{"compound": "hydrogen interstitial (H_i) in amorphous In-Si oxide with In:Si = 5:1", "system": "independent structural model 6 with 155 atoms", "method": "r2SCAN", "remark": "a learned potential made the glass; not checked against measurements", "E_mean over all O sites − E_min (lowest found), charge state +1 [eV]": 1.12, "root-mean-square deviation of the site energy from its mean over all O sites, q = +1 [eV]": 0.45}